Task: estimate the PBEsol on r2SCAN geometries result for Li at an Nb site in a-Ni60Nb40 (sample mean, one value per site) (remark: not checked against measurements; a learned potential made the glass; only 2 sites gave a value; sites were chosen for an easy hop of the host's atom).
Answer: binding energy to a neighbouring Nb vacancy (positive if they attract) -0.09 eV and barrier to hop into a neighbouring Nb vacancy 0.31 eV